First-principles data

| Crystal | Case | Method | Remark | Result |
|---|---|---|---|---|
| the aqueous reaction Si(OH)3(CH3) + H3PO4 → Si(OH)2(CH3)(OP(O)(OH)2) + H2O | undissociated molecules at 1 mol/L in pure water, no explicit solvent | ωB97M-V/SMD//B3LYP-D4 | checked against only a few measurements | Gibbs energy of reaction at 25 °C 0.2 kJ/mol; electronic energy of reaction -18.5 kJ/mol |
| solution-phase reaction H₂O + SiF(OH)₃ → HF + Si(OH)₄ (solvent: water) | undissociated solutes at 1 mol L⁻¹ in pure water, no explicit solvent molecules | ωB97M-V/C-PCM//B3LYP-D4 | checked against only a few measurements | Gibbs energy of reaction at 25 °C 31.8 kJ/mol |
| solution-phase reaction SiF(NH₂)₂(NHSiH₃) + H₂O → SiH₃(NH₂) + SiF(OH)(NH₂)₂ (solvent: water) | undissociated solutes at 1 mol L⁻¹ in pure water, no explicit solvent molecules | ωB97M-V/SMD//B3LYP-D4 | checked against only a few measurements | Gibbs energy of reaction at 25 °C -39.7 kJ/mol; electronic energy of reaction -24.5 kJ/mol |
| aqueous reaction H3PO4 + Y(OH)2(OY(OH)2(H2O))(H2O) → Y(OH)2(OP(O)(OH)2)(H2O) + Y(OH)3(H2O) | undissociated solutes at 1 mol L⁻¹ in pure water, no explicit solvent molecules | LC-ωPBE-D3(BJ)/SMD//B3LYP-D4 | checked against only a few measurements | Gibbs energy of reaction at 25 °C -37.7 kJ/mol |
| the aqueous reaction H2O + GeHF(GeH3)2 → GeH4 + GeHF(OH)(GeH3) | undissociated molecules at 1 mol/L in pure water, no explicit solvent | r2SCAN-D4/SMD//B3LYP-D4 | checked against only a few measurements | Gibbs energy of reaction at 25 °C -16.4 kJ/mol |
| solution-phase reaction H₂O₂ + GeH₂F(GeH₃) → H₂O + GeHF(OH)(GeH₃) (solvent: water) | undissociated solutes at 1 mol L⁻¹ in pure water, no explicit solvent molecules | PBE0-D3(BJ)/SMD//B3LYP-D4 | checked against only a few measurements | Gibbs energy of reaction at 25 °C -371.1 kJ/mol |
| solution-phase reaction H₂O₂ + Ge(OH)(SiH₃)₃ → H₂O + Ge(OH)(SiH₃)₂(OSiH₃) (solvent: water) | undissociated solutes at 1 mol L⁻¹ in pure water, no explicit solvent molecules | ωB97M-V/SMD//B3LYP-D4 | checked against only a few measurements | Gibbs energy of reaction at 25 °C -440.7 kJ/mol; electronic energy of reaction -456.0 kJ/mol |
| the aqueous reaction B(NH2)2(NHB(OH)2) + H3PO4 → B(NH2)3 + P(O)(OH)2(OB(OH)2) | undissociated molecules at 1 mol/L in pure water, no explicit solvent | ωB97M-V/C-PCM//B3LYP-D4 | checked against only a few measurements | Gibbs energy of reaction at 25 °C -22.5 kJ/mol |
| solution-phase reaction CH₃C(O)OOH + SiH₂(OH)(AsH₂) → CH₃COOH + SiH₂(OH)(OAsH₂) (solvent: water) | undissociated solutes at 1 mol L⁻¹ in pure water, no explicit solvent molecules | r2SCAN-D4/SMD//B3LYP-D4 | checked against only a few measurements | Gibbs energy of reaction at 25 °C -368.8 kJ/mol |
| aqueous HF + Ti(OH)₃(OHf(OH)₃) reaction that gives HfF(OH)₃ + Ti(OH)₄ | undissociated solutes at 1 mol L⁻¹ in pure water, no explicit solvent molecules | PBE0-D3(BJ)/SMD//B3LYP-D4 | checked against only a few measurements; the continuum hydrates HF too weakly | Gibbs energy of reaction at 25 °C -37.7 kJ/mol |
| solution-phase reaction H₂O₂ + GeH(SiH₃)₃ → H₂O + GeH(SiH₃)₂(OSiH₃) (solvent: water) | undissociated solutes at 1 mol L⁻¹ in pure water, no explicit solvent molecules | LC-ωPBE-D3(BJ)/SMD//B3LYP-D4 | checked against only a few measurements | Gibbs energy of reaction at 25 °C -403.6 kJ/mol |
| the aqueous reaction CH3C(O)OOH + H14F2Si10 (SMILES F[Si]1(F)[SiH]2[SiH2][SiH]3[SiH2][SiH]([SiH2]2)[SiH2][SiH]1[SiH2]3) → CH3COOH + H14F2OSi10 (SMILES F[Si]1(F)O[SiH]2[SiH2][SiH]3[SiH2][SiH]([SiH2]2)[SiH2][SiH]1[SiH2]3) | undissociated molecules at 1 mol/L in pure water, no explicit solvent | ωB97M-V/SMD//B3LYP-D4 | checked against only a few measurements | Gibbs energy of reaction at 25 °C -522.3 kJ/mol; electronic energy of reaction -530.0 kJ/mol |
| solution-phase reaction HF + Si(SiH₃)₂(OSiH₃)₂ → SiF(SiH₃)(OSiH₃)₂ + SiH₄ (solvent: water) | undissociated solutes at 1 mol L⁻¹ in pure water, no explicit solvent molecules | DLPNO-CCSD(T)/CBS//B3LYP-D4 plus ωB97M-V/SMD solvation | checked against only a few measurements; the continuum hydrates HF too weakly | Gibbs energy of reaction at 25 °C -158.7 kJ/mol |
| solution-phase reaction HF + GeF₃(GeH₃) → GeF₄ + GeH₄ (solvent: water) | undissociated solutes at 1 mol L⁻¹ in pure water, no explicit solvent molecules | DLPNO-CCSD(T)/CBS//B3LYP-D4 plus ωB97M-V/SMD solvation | checked against only a few measurements; the continuum hydrates HF too weakly | Gibbs energy of reaction at 25 °C 35.5 kJ/mol |
| solution-phase reaction CH₃C(O)OOH + Si(GeH₃)₂(OSiH₃)₂ → CH₃COOH + Si(GeH₃)(OGeH₃)(OSiH₃)₂ (solvent: water) | undissociated solutes at 1 mol L⁻¹ in pure water, no explicit solvent molecules | ωB97M-V/C-PCM//B3LYP-D4 | checked against only a few measurements | Gibbs energy of reaction at 25 °C -471.4 kJ/mol |
| the aqueous reaction H2O + Zr(OH)3(NH2) → NH3 + Zr(OH)4 | undissociated molecules at 1 mol/L in pure water, no explicit solvent | PBE0-D3(BJ)/SMD//B3LYP-D4 | checked against only a few measurements | Gibbs energy of reaction at 25 °C -60.2 kJ/mol |